{"compound": "HgP (mercury phosphide)", "space_group": "#166", "method": "HSE06", "calculated band gap Eg [eV]": 0.2}
{"compound": "Ba7H12F2", "space_group": "#174", "method": "HSE06", "calculated band gap Eg [eV]": 4.4}
{"compound": "CaO2 (calcium oxide)", "space_group": "#71", "method": "GW (G₀W₀@r2SCAN)", "calculated band gap Eg [eV]": 5.5}
{"compound": "ScZnAl intermetallic", "space_group": "#74", "method": "r²SCAN", "calculated band gap Eg [eV]": 0.0}
{"compound": "CaIn8 intermetallic", "space_group": "#139", "method": "r²SCAN", "calculated band gap Eg [eV]": 0.0}
{"compound": "Cs2Pt(CN)4Br2", "space_group": "C2/c", "method": "HSE06", "calculated band gap Eg [eV]": 3.5}
{"compound": "InAl2Cl8 (indium aluminum chloride)", "space_group": "#12", "method": "r2SCAN+rVV10", "calculated band gap Eg [eV]": 0.6}
{"compound": "NbS2F2", "space_group": "P-1", "method": "HSE06", "calculated band gap Eg [eV]": 2.6}
{"compound": "CaMo6Se4S4", "space_group": "P1", "method": "HSE06", "calculated band gap Eg [eV]": 0.0}
{"compound": "NiSnGe (nickel tin germanide)", "space_group": "#62", "method": "HSE06", "calculated band gap Eg [eV]": 0.0}
{"compound": "NaPb2AcSe4 (sodium lead actinium selenide)", "space_group": "#139", "method": "HSE06", "calculated band gap Eg [eV]": 1.3}
{"compound": "Ca3Te2Se", "space_group": "#71", "method": "HSE06", "calculated band gap Eg [eV]": 2.3}
{"compound": "rooseveltite (BiAsO4)", "method": "HSE06", "calculated band gap Eg [eV]": 4.8}
{"compound": "C18H13ClN2O2", "space_group": "P-1", "method": "HSE06", "calculated band gap Eg [eV]": 2.5}
{"compound": "Tl2UI2Br4", "space_group": "#12", "method": "HSE06", "calculated band gap Eg [eV]": 2.7}
{"compound": "Al4SnO7", "space_group": "Pmn21", "method": "GW (G₀W₀@r2SCAN)", "calculated band gap Eg [eV]": 6.1}